Computed values

Sc2SiSb [Cmcm], (010) surface; the study of adsorption in HSE06 (starting from r2SCAN's structures); oxygen adsorption energy calculated with the HSE06 hybrid functional: 0.03 eV
CuCd2GaTe4 [I-42m], (102) surface; the study of adsorption in HSE06 (starting from r2SCAN+rVV10's structures); oxygen adsorption energy calculated with the HSE06 hybrid functional: 1.71 eV; sulfur adsorption energy calculated with the HSE06 hybrid functional: 0.63 eV; HSE06 adsorption energy of O relative to that of S: 1.08 eV